Crystal, System, Theory, Remark, Singlet-to-triplet excitation energy [eV]
a free-standing (-111) film of 5 cation layers cut from monoclinic (P21/c) Hf0.5Zr0.5O2, "Hf and Zr in alternate planes, with 4 × (O added as a peroxide) on each face per 44 Å² cell", r²SCAN+rVV10, not checked against measurements; rough, 3.5
"slab model of the antipolar orthorhombic Pbca HfO2 (001) surface (free-standing, 4 cation layers)", "clean slab, indexed to a 10.0 × 5.2 × 5.0 Å bulk cell", r²SCAN+rVV10, not checked against measurements; rough, 4.8
free-standing (111) slab of polar orthorhombic (Pca21) ZrO2 with 5 cation layers, "46 Å² surface cell with 1 O chemisorbed on each side in a peroxide configuration, polar along [001]", r²SCAN+rVV10, not checked against measurements; only metastable; rough, 3.1